Computed values

monoclinic ordered W$_{0.75}$Mo$_{0.25}$Si$_2$ [P2/m]
functional: PET-MAD-S 1.6 (machine-learned potential)
average volume per atom: 13 Å^3/atom